Relaxed structures from a DFT study of CoCl2 adsorbed on Al/Co-terminated CoAl(110) precovered with 3.3 CH3CH(CH2)CH3 per nm²

They can include metastable forms and reference structures, such as a clean host or a free molecule. Learned potentials proposed many of the starting structures, and made any amorphous part.

A slab (Al32C12Cl2Co33H27, net moment 0.6 μB), relaxed in rev-vdW-DF2 with the first 32 atoms held:
106
Lattice="9.8332 0 0 -3.2777 9.2708 0 0 0 25" pbc="T T F"
Al 0 0 6
Co 2.458 0 6
Al 4.917 0 6
Co 7.375 0 6
Co -0.819 2.318 6
Al 1.639 2.318 6
Co 4.097 2.318 6
Al 6.555 2.318 6
Al -1.639 4.635 6
Co 0.819 4.635 6
Al 3.278 4.635 6
Co 5.736 4.635 6
Co -2.458 6.953 6
Al 0 6.953 6
Co 2.458 6.953 6
Al 4.917 6.953 6
Co 0.819 1.159 8.007
Al 3.278 1.159 8.007
Co 5.736 1.159 8.007
Al 8.194 1.159 8.007
Al 0 3.477 8.007
Co 2.458 3.477 8.007
Al 4.917 3.477 8.007
Co 7.375 3.477 8.007
Co -0.819 5.794 8.007
Al 1.639 5.794 8.007
Co 4.097 5.794 8.007
Al 6.555 5.794 8.007
Al -1.639 8.112 8.007
Co 0.819 8.112 8.007
Al 3.278 8.112 8.007
Co 5.736 8.112 8.007
Al 0 0.004 9.984
Al 1.613 2.318 10.036
Co 4.07 2.316 10.009
Co 9.002 2.344 10.021
Al -1.641 4.639 10.036
Co 0.816 4.635 10.004
Co 5.734 4.63 10.012
Al 4.94 6.945 10.037
Co -2.441 6.967 9.994
Al 0.018 6.966 10.008
Co 2.493 6.951 10.003
Co -0.826 9.256 9.999
Al 1.629 9.264 9.993
Co 4.098 9.26 9.971
Al 6.531 2.315 10.052
Al 3.277 4.63 10.06
Co -0.785 5.854 11.935
Co 5.613 0.994 12.012
Co 0.717 1.097 11.974
Al 3.174 1.159 12.021
Al 8.091 1.194 11.96
Al 4.855 3.386 12.013
Al 1.653 5.828 11.973
Al 6.612 5.876 11.996
Al 3.36 8.101 12.002
Co 0.817 8.19 12.011
Co 5.763 8.23 11.965
Co 2.378 3.429 12.052
Al 0.007 3.506 12.126
Co 7.384 3.489 12.082
Co 4.126 5.802 12.09
Al -1.61 8.123 12.136
C 2.114 8.838 13.644
H 0.241 0.875 13.743
Co 5.784 4.6 13.703
C -2.921 9.01 13.672
H 1.104 8.271 13.769
H 5.833 8.666 13.804
C 1.282 3.651 13.943
H -0.583 5.79 13.964
H 2.827 8.048 13.993
H 2.293 3.177 14.051
H 5.718 1.633 14.293
H 0.611 2.894 14.39
Cl 7.427 3.386 14.38
H 1.945 5.654 14.368
Cl 4.271 5.939 14.38
C 5.473 0.662 14.756
H 3.346 1.098 14.801
C 1.254 4.917 14.816
H -1.118 8.452 14.796
H 7.117 6.477 14.886
C -0.092 5.599 14.958
C -2.194 8.604 14.996
H 7.569 0.235 15.188
H 0.031 6.585 15.432
C 4.164 0.856 15.499
H -0.8 5.004 15.547
C 7.077 7.319 15.592
C 6.61 0.328 15.722
H 1.37 1.402 15.686
H 6.023 7.457 15.878
C 0.943 0.453 16.036
H 0.602 9.219 16.058
H 4.245 1.689 16.215
H 2.811 4.161 16.159
C 1.804 4.597 16.216
H 3.138 8.642 16.237
H -0.122 0.623 16.265
H 6.722 1.118 16.48
H -2.191 7.036 16.493
H 1.14 3.879 16.727
H 1.861 5.507 16.834
H 1.452 0.18 16.974

A slab (Al32C12Cl2Co33H27, net moment 0.9 μB), relaxed in rev-vdW-DF2 with the first 32 atoms held:
106
Lattice="9.8332 0 0 -3.2777 9.2708 0 0 0 25" pbc="T T F"
Al 0 0 6
Co 2.458 0 6
Al 4.917 0 6
Co 7.375 0 6
Co -0.819 2.318 6
Al 1.639 2.318 6
Co 4.097 2.318 6
Al 6.555 2.318 6
Al -1.639 4.635 6
Co 0.819 4.635 6
Al 3.278 4.635 6
Co 5.736 4.635 6
Co -2.458 6.953 6
Al 0 6.953 6
Co 2.458 6.953 6
Al 4.917 6.953 6
Co 0.819 1.159 8.007
Al 3.278 1.159 8.007
Co 5.736 1.159 8.007
Al 8.194 1.159 8.007
Al 0 3.477 8.007
Co 2.458 3.477 8.007
Al 4.917 3.477 8.007
Co 7.375 3.477 8.007
Co -0.819 5.794 8.007
Al 1.639 5.794 8.007
Co 4.097 5.794 8.007
Al 6.555 5.794 8.007
Al -1.639 8.112 8.007
Co 0.819 8.112 8.007
Al 3.278 8.112 8.007
Co 5.736 8.112 8.007
Co 2.451 0.009 10.039
Co -0.816 2.31 10.007
Al 1.642 2.307 10.04
Co 4.094 2.31 10.011
Al -1.605 4.626 10.049
Co 0.836 4.636 9.989
Al 3.307 4.642 10.011
Co 5.774 4.621 9.994
Al 4.918 6.943 9.991
Co -2.454 6.954 9.97
Al 0.012 6.951 9.984
Co 2.471 6.962 9.996
Al 1.619 9.264 10.041
Co 4.063 9.259 10.007
Al 6.544 9.266 10.035
Al 6.556 2.303 10.057
Co 2.508 3.496 11.944
Co 5.686 1.08 12.031
Al 8.145 1.058 11.982
Al 0.069 3.539 12.007
Al 4.949 3.494 11.998
Al 6.686 5.744 11.978
Al 1.774 5.755 12.026
Co 4.237 5.805 12.002
Co -0.683 5.923 12.004
Co 0.861 7.961 11.973
Co 5.727 7.974 11.957
Al -1.687 8.096 12
Co 0.822 1.12 12.067
Al 3.3 1.159 12.127
Co 7.413 3.446 12.1
Al 3.273 8.073 12.127
C -0.45 7.318 13.64
Co -0.787 2.252 13.698
C 4.563 7.233 13.674
H 0.579 7.833 13.742
H 2.442 3.307 13.835
H 4.644 6.087 13.762
H 5.644 7.55 13.818
C 4.464 1.313 13.946
H 5.546 1.005 13.991
H -1.132 8.13 13.997
Cl 0.726 0.86 14.336
H -0.67 5.244 14.325
H 4.962 3.372 14.398
Cl 7.432 3.449 14.418
H 3.961 0.468 14.455
H 7.444 0.551 14.745
C 4.3 2.583 14.809
C -0.54 6.242 14.773
H 2.736 7.706 14.791
C 2.897 3.157 14.857
H 1.598 5.942 14.991
H 7.146 6.518 15.036
C 3.823 7.665 14.983
H 2.882 4.14 15.34
H 2.198 2.498 15.385
C 4.262 9.028 15.502
C 0.724 6.182 15.616
C -1.767 6.513 15.642
H 3.848 5.615 15.77
H 5.316 9.001 15.815
C 4.084 6.637 16.092
H 0.916 7.143 16.124
H -1.685 7.493 16.142
C 4.769 2.323 16.25
H 5.821 2.014 16.276
H 6.93 0.04 16.373
H 0.639 5.395 16.383
H -1.879 5.734 16.41
H 5.147 6.658 16.379
H 4.157 1.527 16.707
H 4.663 3.229 16.867
H 3.485 6.863 16.988

A slab (Al32C12Cl2Co33H27, net moment 0.9 μB), relaxed in rev-vdW-DF2 with the first 32 atoms held:
106
Lattice="9.8332 0 0 -3.2777 9.2708 0 0 0 25" pbc="T T F"
Al 0 0 6
Co 2.458 0 6
Al 4.917 0 6
Co 7.375 0 6
Co -0.819 2.318 6
Al 1.639 2.318 6
Co 4.097 2.318 6
Al 6.555 2.318 6
Al -1.639 4.635 6
Co 0.819 4.635 6
Al 3.278 4.635 6
Co 5.736 4.635 6
Co -2.458 6.953 6
Al 0 6.953 6
Co 2.458 6.953 6
Al 4.917 6.953 6
Co 0.819 1.159 8.007
Al 3.278 1.159 8.007
Co 5.736 1.159 8.007
Al 8.194 1.159 8.007
Al 0 3.477 8.007
Co 2.458 3.477 8.007
Al 4.917 3.477 8.007
Co 7.375 3.477 8.007
Co -0.819 5.794 8.007
Al 1.639 5.794 8.007
Co 4.097 5.794 8.007
Al 6.555 5.794 8.007
Al -1.639 8.112 8.007
Co 0.819 8.112 8.007
Al 3.278 8.112 8.007
Co 5.736 8.112 8.007
Co 2.459 0.016 9.977
Co 7.377 0.004 10.001
Al 9.821 0.019 9.992
Al 1.626 2.313 10.047
Co 4.084 2.305 9.996
Al 6.547 2.324 10.039
Co 8.983 2.328 10.034
Co 0.831 4.625 9.994
Co 5.74 4.639 10.013
Co 2.486 6.935 9.996
Co -2.449 6.961 9.977
Al 0.025 6.959 9.996
Al 4.922 6.955 10.037
Al 1.63 9.248 10.008
Al -1.633 4.636 10.054
Al 3.287 4.614 10.063
Co 5.682 1.091 11.912
Co 0.765 1.103 11.989
Al 4.854 3.413 12.016
Al 1.717 5.738 12.005
Co -0.715 5.882 11.99
Al 6.656 5.888 11.997
Al -1.613 8.137 11.953
Al 3.235 8.116 12.034
Co 5.784 8.18 11.966
Al 3.257 1.11 12.095
Al 8.129 1.173 12.104
Co 2.387 3.399 12.083
Al -0.003 3.493 12.053
Co 7.362 3.494 12.104
Co 4.133 5.837 12.083
Co 0.773 8.007 12.056
C 9.254 0.227 13.679
Co 5.732 4.722 13.703
H -0.494 5.936 13.671
C 0.215 6.889 13.732
H 6.092 8.347 13.716
H 0.49 0.57 13.851
C 2.917 2.857 14.032
H 4.013 3.008 14.172
H 1.103 6.414 14.21
H 6.489 0.896 14.322
H 2.788 1.78 14.296
Cl 7.352 3.566 14.418
Cl 4.231 6.096 14.359
H -1.304 8.264 14.492
H 0.197 3.186 14.59
H 4.24 0.064 14.821
H 2.185 4.702 14.905
C -0.455 7.674 14.899
H 3.521 8.508 14.905
C 8.539 0.549 15.032
C 7.039 0.297 15.074
H 8.693 1.619 15.221
C 2.241 3.637 15.182
C 0.841 3.14 15.482
H -1.791 6.052 15.525
C 0.532 8.635 15.552
H 0.878 2.093 15.821
C -1.016 6.708 15.948
H 5.817 7.955 16.024
H 1.364 8.067 16.002
H 6.639 0.579 16.062
C 5.95 9.04 16.162
H -2.803 9.248 16.195
H 0.354 3.733 16.272
H 4.117 3.909 16.287
H -0.207 6.069 16.342
H 0.047 9.21 16.357
C 3.099 3.526 16.452
H 3.18 2.472 16.769
H -1.453 7.257 16.796
H 8.8 0.044 17.14
H 2.648 4.095 17.282

A slab (Al32C12Cl2Co33H27, net moment 3.6 μB), relaxed in rev-vdW-DF2 with the first 32 atoms held:
106
Lattice="9.8332 0 0 -3.2777 9.2708 0 0 0 25" pbc="T T F"
Al 0 0 6
Co 2.458 0 6
Al 4.917 0 6
Co 7.375 0 6
Co -0.819 2.318 6
Al 1.639 2.318 6
Co 4.097 2.318 6
Al 6.555 2.318 6
Al -1.639 4.635 6
Co 0.819 4.635 6
Al 3.278 4.635 6
Co 5.736 4.635 6
Co -2.458 6.953 6
Al 0 6.953 6
Co 2.458 6.953 6
Al 4.917 6.953 6
Co 0.819 1.159 8.007
Al 3.278 1.159 8.007
Co 5.736 1.159 8.007
Al 8.194 1.159 8.007
Al 0 3.477 8.007
Co 2.458 3.477 8.007
Al 4.917 3.477 8.007
Co 7.375 3.477 8.007
Co -0.819 5.794 8.007
Al 1.639 5.794 8.007
Co 4.097 5.794 8.007
Al 6.555 5.794 8.007
Al -1.639 8.112 8.007
Co 0.819 8.112 8.007
Al 3.278 8.112 8.007
Co 5.736 8.112 8.007
Al 4.936 0.008 10.012
Co 7.367 0.012 10.042
Co -0.812 2.303 9.998
Al 1.658 2.302 10.034
Co 4.108 2.311 10.024
Al 6.575 2.328 10.019
Al -1.628 4.633 9.99
Co 0.83 4.636 9.995
Al 3.283 4.64 10.001
Co 5.745 4.656 10.009
Al -0.005 6.918 10
Co 2.456 6.948 10.016
Co 7.356 6.94 10.004
Al -3.274 9.259 10.002
Co -0.804 9.258 9.994
Al 4.908 6.96 10.062
Co 0.875 8.092 11.944
Co 0.844 1.02 11.999
Al 0.132 3.389 11.997
Co 2.561 3.518 11.989
Al 5.011 3.453 12.001
Co 7.523 3.495 11.954
Co -0.804 5.665 11.987
Co 4.099 5.692 12.019
Al -1.532 8.008 12.004
Co 5.835 8.138 12.013
Al 3.241 1.147 12.077
Co 5.823 1.14 12.054
Al 8.244 1.166 12.107
Al 1.621 5.781 12.121
Al 6.547 5.809 12.126
Al 3.328 8.065 12.128
C 9.48 0.339 13.666
H 0.776 0.567 13.728
C 2.912 4.88 13.66
C 7.799 4.949 13.676
H 7.796 3.819 13.804
H -0.938 5.193 13.835
H 4.004 5.247 13.757
Co 1.402 9.2 13.811
H 3.038 3.784 13.895
H 6.195 8.49 13.865
Cl 5.457 2.201 14.106
H 1.499 6.353 14.544
H -1.886 7.553 14.597
H 8.453 1.993 14.693
H 6.028 5.824 14.691
H 0.582 3.987 14.866
C 2.151 5.514 14.868
C 7.077 5.556 14.931
H 3.758 9.128 14.888
C 8.897 1.012 14.953
C -2.025 6.809 15.397
H 3.823 6.817 15.352
H 1.041 1.782 15.493
C 7.821 0.152 15.601
C 1.282 4.477 15.563
H -1.016 6.557 15.757
Cl 0.716 8.802 15.803
H 6.483 3.648 15.856
C 3.165 6.094 15.854
C 0.197 1.257 15.958
H 1.914 3.691 16.005
H 4.993 8.502 16.007
C 7.047 4.557 16.097
H -2.566 7.294 16.223
H 0.579 0.301 16.345
H 3.791 5.286 16.271
H 7.33 0.684 16.43
H 8.073 4.264 16.371
H 0.696 4.939 16.373
H 2.658 6.616 16.679
H -0.159 1.857 16.811
H 6.582 5.022 16.98

A slab (Al32C12Cl2Co33H27, net moment 2.7 μB), relaxed in rev-vdW-DF2 with the first 32 atoms held:
106
Lattice="9.8332 0 0 -3.2777 9.2708 0 0 0 27.5" pbc="T T F"
Al 0 0 6
Co 2.458 0 6
Al 4.917 0 6
Co 7.375 0 6
Co -0.819 2.318 6
Al 1.639 2.318 6
Co 4.097 2.318 6
Al 6.555 2.318 6
Al -1.639 4.635 6
Co 0.819 4.635 6
Al 3.278 4.635 6
Co 5.736 4.635 6
Co -2.458 6.953 6
Al 0 6.953 6
Co 2.458 6.953 6
Al 4.917 6.953 6
Co 0.819 1.159 8.007
Al 3.278 1.159 8.007
Co 5.736 1.159 8.007
Al 8.194 1.159 8.007
Al 0 3.477 8.007
Co 2.458 3.477 8.007
Al 4.917 3.477 8.007
Co 7.375 3.477 8.007
Co -0.819 5.794 8.007
Al 1.639 5.794 8.007
Co 4.097 5.794 8.007
Al 6.555 5.794 8.007
Al -1.639 8.112 8.007
Co 0.819 8.112 8.007
Al 3.278 8.112 8.007
Co 5.736 8.112 8.007
Co 2.456 0.003 9.994
Co 7.387 0.002 10.009
Co 4.095 2.318 9.993
Al 6.57 2.318 10.03
Co 9.016 2.303 10.012
Al -1.633 4.63 10.002
Co 0.832 4.64 10.002
Al 3.287 4.632 10.011
Co 5.74 4.651 10.007
Al 0.001 6.941 10.027
Co 2.462 6.939 10
Co 7.36 6.947 10.006
Al -3.276 9.264 10.013
Al 1.645 9.267 9.99
Al 1.661 2.306 10.052
Al 4.911 6.958 10.068
Co 5.738 1.085 11.93
Co 0.887 8.133 11.922
Co 0.84 1.034 12.017
Al 0.121 3.396 12.001
Al 5.038 3.394 12.022
Co 2.576 3.525 12.03
Co 7.489 3.516 12.008
Co -0.827 5.673 12.002
Co 4.083 5.679 12.027
Al -1.522 8.023 12.028
Co 5.833 8.158 12.024
Al 3.29 1.154 12.122
Al 8.167 1.18 12.14
Al 1.609 5.812 12.11
Al 6.528 5.819 12.105
Al 3.324 8.072 12.088
C 9.442 0.401 13.696
H 0.737 0.647 13.746
C 2.86 4.903 13.675
C 7.783 4.921 13.654
H 7.803 3.79 13.814
H 2.964 3.798 13.902
H -0.977 5.197 13.877
H 3.919 5.276 13.867
H 6.166 8.566 13.945
H 1.096 6.094 14.342
H 6.031 6.081 14.407
H 6.769 0.644 14.677
H 8.758 2.206 14.701
C 1.942 5.512 14.787
C 6.909 5.522 14.808
C 8.892 1.139 14.964
H 0.729 3.712 14.991
H -1.706 7.331 14.991
H 3.149 7.3 15.004
H 5.759 3.679 15.096
C 7.556 0.589 15.45
C 1.325 4.394 15.622
C -2.107 6.521 15.626
C 2.727 6.504 15.637
C 6.351 4.401 15.687
H 1.082 1.423 15.763
H 4.394 8.81 15.76
C 0.096 1.061 16.092
H 2.112 3.801 16.115
H -1.251 6.018 16.103
H 7.173 3.845 16.169
H 3.557 6 16.159
H 7.206 1.15 16.331
H 0.207 0.024 16.442
H 0.672 4.798 16.41
H 2.084 6.977 16.395
H 7.112 6.969 16.421
H 5.708 4.806 16.483
H -0.219 1.67 16.955
Cl 5.45 7.59 18.727
Cl 3.245 4.097 19.075
Co 4.364 5.85 19.098
